Calculated properties

Within HLE17, Te substituting for Ge in antifluorite Mg2Ge (space group Fm-3m) (1 in 16) is found to have a computed widest gap near the Fermi level of 0.580 eV and a computed gap between filled and empty levels of 0.000 eV. Measurements on undoped Mg2Ge (antifluorite, Fm-3m) find a band gap of 0.54 eV (298 K, indirect).

Within BEEF-vdW, the (110) surface plane of Bi2In2CuAg (space group F222, #22) (film 9.7 angstroms in thickness) (remark: doubtful: it includes the strain energy of another functional's geometry) is found to have a surface energy of 0.35 J/m².

Within optB88-vdW, Al substituting for Zn (site 1 of 3) in Mg2Zn5O7 (space group C2/m) (1 in 15) (remark: doubtful: it includes the strain energy of another functional's geometry) is found to have a substitution energy of -1.92 eV.

Within optB88-vdW, the (110) surface plane of PdRu4Si5 (space group P4/mmm, #123) (film 8.3 angstroms in thickness) is found to have a density of states within about 0.2 eV of the Fermi level of 0.434 states/eV per atom.

BiCuBaSe3 (space group P2_1/m, #11) was studied in N12 (remark: doubtful), where its hole mass (harmonic mean over directions) equals 1.356 m_e.

HfTiMnRh (space group P4mm) was studied in PBEsol, where its density of states within about 0.4 eV of the Fermi level equals 0.443 states/eV per atom.

AlVLa3S7 (space group P6_3, #173) was studied in PBE0 (remark: not the ground state), where its computed widest gap near the Fermi level equals 2.711 eV, its computed gap between filled and empty levels equals 2.711 eV and its largest spin moment on one atom equals 2.518 μB.

The (10-10) surface of RuAl6Si2 (space group P-62m) (17.5 Å film) was studied in r2SCAN+SOC, where its surface energy equals 0.81 J/m².

The (11-20) surface of CoPdGe2Si2 (space group R3m) (5.9 Å film) was studied in HSEsol, where its computed band gap equals 0.00 eV.

Within HSE06, a neutral tellurium vacancy defect (site 1 of 2) in Hg2Cd2SeTe3 (space group Pmm2, #25) (periodic cell with 32 atoms) is found to have a mean outward shift of the defect site's first shell of neighbours of -0.092 Å and a largest shift of a host atom of 0.906 Å.

Within PET-OMat-S (machine-learned potential), substitutional silicon on the gallium site in GaCr6As (space group Pm-3, #200) (sublattice concentration 1/4) is found to have a substitution energy of -1.31 eV.

Bi substituting for Si in Sr3Pd7Si2 (space group C2/m) (1 in 6) was studied in HSE06 (remark: doubtful: it includes the strain energy of another functional's geometry), where its substitution energy equals 1.78 eV.

The (10-10) surface plane of Pt2SrGe (space group P6_3/mmc, #194) (film 11.3 angstroms in thickness) was studied in HSE06, where its work function equals 3.82 eV.

Substitutional cadmium on the calcium site in Pd3MgCa2Sb4 (space group P-4m2, #115) (sublattice concentration 1/8) was studied in r²SCAN, where its density of states within about 0.4 eV of the Fermi level equals 0.348 states/eV per atom.

Within PBEsol, substitutional indium on the aluminum site in AlPd2La5 (space group Fmmm, #69) (sublattice concentration 1/4) is found to have a substitution energy of -0.46 eV.

Pd substituting for Ta in M-YTaO4 (space group C2/c) (1 in 4) was studied in r²SCAN, where its substitution energy equals 11.64 eV.

Within r2SCAN+rVV10, a neutral phosphorus vacancy defect (site 2 of 4) in CoMnP6 (space group C2/m, #12) (32 atoms per supercell, pure elements as reference) is found to have a defect formation energy of 2.74 eV.

A neutral hydrogen interstitial in GaRhHfMg (space group F-43m, #216) (32 atoms per supercell, pure elements as reference) was studied in vdW-DF2 (remark: doubtful: it includes the strain energy of another functional's geometry), where its defect formation energy equals 0.49 eV.

Substitutional lanthanum on the titanium site in Ni4Ti3 (space group R-3, #148) (sublattice concentration 1/12) was studied in r2SCAN+rVV10 (remark: doubtful: it includes the strain energy of another functional's geometry), where its substitution energy equals 1.44 eV.

Within HSE06, substitutional indium on the gold site (12-fold site) in Au5Pd5Sr2 (space group Pmmm, #47) (sublattice concentration 1/10) is found to have a substitution energy of -0.67 eV.

Within HSE06, W substituting for V in Ta2VMoC2 (space group P3m1) (1 in 4) is found to have a substitution energy of 0.67 eV.

Au4Pd4PtBa3 (space group P2, #3) was studied in r²SCAN, where its density of states within about 0.4 eV of the Fermi level equals 0.292 states/eV per atom.

Within LAK, Br substituting for O (next to 1 Te) in gamma-TeO2 (space group P212121) (1 in 16) is found to have a net spin moment of the cell of 1 μB and a largest spin moment on one atom of 0.404 μB.

Within HSE06, Ni substituting for Ir in EuIrAl4Si2 (space group P4/mmm) (1 in 4) is found to have a density of states within about 0.4 eV of the Fermi level of 0.188 states/eV per atom, a spin polarisation near the Fermi level of 6.48 %, a net spin moment of the cell of 27.86 μB and a largest spin moment on one atom of 6.921 μB.